Simulation summary

According to PET-MAD-S 1.6+D3(BJ) (machine-learned potential), cesium bisulfide (CsHS) (P2₁/m, No. 11) (remark: without LO-TO splitting) has a highest zone-center phonon of 2630 cm⁻¹.
At the PBEsol level, barium hexafluorostannate (BaSnF₆) (Fm3̄m, No. 225) ((001)-plane biaxial strain: -0.8%) shows a lowest optical phonon at the zone centre (negative if imaginary) of -37.53 cm⁻¹, a mean electronic relative permittivity of 1.899, a long-wavelength refractive index (mean over directions) of 1.378 and a birefringence (extraordinary less ordinary index) of -0.002.